Calculated properties

Compound  System  Method  Remark  Result
P21/c monoclinic phase of HfO2 with Sc dopants on 3.12% of cation sites and Ta co-dopants on 3.12%  stress-free, Hf30ScTaO64 SQS supercell, one configuration  r²SCAN  not checked against measurements  shortest axis of the pseudocubic unit cell 5.108 Å; bpc (apc ≤ bpc ≤ cpc) 5.176 Å; longest pseudocubic lattice parameter 5.290 Å
the gas-phase ligand exchange In(CH3)3 + BCl3 → In(CH3)2Cl + BCl2CH3  -  ωB97M-V//ωB97X-D3(BJ)  not checked against measurements  298 K reaction enthalpy -103.3 kJ/mol; ΔGr at 1 bar and 100 °C -104.2 kJ/mol; ΔGr at 1 bar and 200 °C -104.3 kJ/mol; ΔGr at 1 bar and 300 °C -104.3 kJ/mol; ΔGr at 1 bar and 400 °C -104.3 kJ/mol